- hydroxylated α-cristobalite SiO2(101) (single silanols, 4.9 OH/nm²), surface O atom (bonded to Si, and to Zr of the adsorbate; level with the adsorbate-free surface's top heavy atom; one of 2 alike) beside the adsorbed product of the step O-H* + O-ZrCl3* → (O)2ZrCl2* + HCl (earlier: ZrCl4 binds at O-H and loses Cl as HCl), 0.61 nm⁻² coverage: PBEsol ΔSCF on r²SCAN+rVV10 geometries (remark: its lab check passed, but had no case like this; the product may have lower forms) core-level O 1s binding energy (from the vacuum level of the adsorbate-free surface, calibrated to one measured line) 537.46 eV, core-level O 1s binding-energy shift (relative to the substrate's own line) -0.49 eV
- OH-terminated m-HfO2(-111) (terminal OH: 2.3 nm⁻², bridging OH: 2.3 nm⁻²), O atom (bonded to C, and to Hf of the surface; one of 2 alike) of intact adsorbed Cr(CO)6, 0.76 nm⁻² coverage: HSE06 ΔSCF on r²SCAN+rVV10 geometries (remark: its lab check passed, but had no case like this; a bond of the surface opens) core-level O 1s binding energy (from the vacuum level of the adsorbate-free surface, calibrated to one measured line) 538.18 eV, core-level O 1s binding-energy shift (relative to the substrate's own line) 2.98 eV